Simulation summary

1. ZnO in the flat-layer P6_3/mmc-type hexagonal structure (planarity imposed), with Na on 4.17% and B on 4.17% of cation sites, 0 GPa, Zn₄₄Na₂B₂O₄₈ quasirandom supercell, single configuration: HSE06 on r2SCAN+rVV10 geometries (remark: not checked against measurements) valence-band-edge shift from the wurtzite phase, referenced to the anions -0.10 eV, CBM offset from the wurtzite phase with alignment at the anions -0.01 eV
2. RhSi [Pnma, no. 62], gallium on the rhodium site: PBEsol on r2SCAN geometries (remark: not checked against measurements) defect formation energy of dissolved Ga, chemical potentials fixed by bulk Ga and bulk Rh 2.38 eV
3. ZnInGaO₄ [R3m, no. 160], scandium on the indium site, ordered structure, neutral defects at 1 × 10²⁰ cm⁻³, 300 K, RTA: r2SCAN + T-matrix and Boltzmann transport (remark: this method missed its lab check; the real, disordered material conducts heat much less well) phonon mean free path ℓ at which the normalised accumulated κ is 50% 160 nm
4. amorphous Ga2O3, mean spectrum of 8 random O atoms, defect-free, quenched sample 8, 1 eV broadening, energy scale calibrated to ZnO's measured peak: r2SCAN with a full core hole (remark: not checked against measurements; a learned potential made the glass) X-ray absorption cross-section σ at O K-edge peak 1 of 2 1.14 Mb, oxygen K-edge photoabsorption cross section at peak 2 of 2 0.76 Mb
5. RuSi [Pm3̄m, no. 221], iron diffusing by the vacancy mechanism, on the Si sublattice, in a pair with one Si vacancy: optB86b-vdW on r2SCAN geometries (remark: the same calculation in r2SCAN missed its lab check) E_a for diffusion at constant c_v 2.92 eV
6. an extra Sr atom in organosilicate glass (SiCOH) with one methyl group to three Si, charge +2, Fermi level at mid-gap, mean over cells' lowest sites: PBEsol on r2SCAN geometries (remark: not checked against measurements; the glass is a bond-switching model) solution energy relative to bulk Sr -1.49 eV, insertion energy relative to an isolated Sr atom -3.30 eV
7. Mo(110), with half a layer of O in threefold hollows (2×1), O atom (bonded to C and Si, and to Mo of the surface; one of 2 alike) of intact adsorbed Si(OEt)4, coverage 0.89 per nm²: PBEsol ΔSCF on r2SCAN+rVV10 geometries (remark: its lab check passed, but had no case like this; at best metastable, as a reacted form is lower) O 1s core-level binding energy relative to E_F (calibrated against one experimental peak) 532.78 eV
8. the reaction CH3CH2CH2CH2* → CH3CH2CH2CH* + H* on Si/Ti-terminated C54-TiSi2(131) (axes a < b < c): optB88-vdW//rev-vdW-DF2 (remark: not checked against measurements) reaction energy E_rxn, non-interacting separate adsorbates 0.00 eV